Computed values

monoclinic hafnium(IV) oxide (space group P21/c), Ba_Hf-Zr_Hf complex, charge -1, spin 1/2, about C1 symmetry, nucleus: O with 2 Hf at 2.00 to 2.07 Å, 1 O at 2.04 Å and 1 Ba at 2.45 Å, 2.04 Å from the atom with the most spin by HSE06 hybrid DFT (remark: this charge is never the stable one) => PAW-sphere p spin population of the atom 0.384 electrons
HfZrO4 (space group Pc), C on O's site next to Si on Hf's site, polar orthorhombic phase, Hf and Zr in alternate (001) planes, charge +1, spin 1/2, on the O site with 2 Hf and 1 Zr at a mean 2.11 Å, about C1 symmetry, nucleus: O with 1 Si at 1.66 Å and 2 Zr at 2.10 to 2.20 Å, 2.76 Å from the atom with the most spin by HSE06 hybrid DFT => PAW-sphere p spin population of the atom 0.018 electrons